Computed values

adsorbate-free Cu(111), Sb atom (bonded to 3 N, and to 2 Cu of the surface) of intact adsorbed Sb(NMe2)3, surface concentration Γ = 1.14 nm⁻² by PBEsol ΔSCF on r²SCAN+rVV10 geometries (remark: not checked against measurements) -> core-level Sb 3d5/2 binding-energy shift (relative to Sb bonded to 3 N in gaseous Sb(NMe2)3, after adding the adsorbate-free surface's work function) -1.76 eV